Computed values

formula; symmetry; case; functional; result
CaMgZnAs2; No. 11; nonmagnetic calculation; r2SCAN meta-GGA; ΔHf -0.97 eV/atom
Sc4SbS3; No. 194; (10-16) facet; r2SCAN meta-GGA; work function 3.56 eV
Ca4Ni3C5; No. 12; (100) facet, nonmagnetic calculation; r2SCAN meta-GGA; γ_surf 1.06 J/m2
NaCdAs; No. 129; -; r2SCAN meta-GGA; bulk modulus B0 37 GPa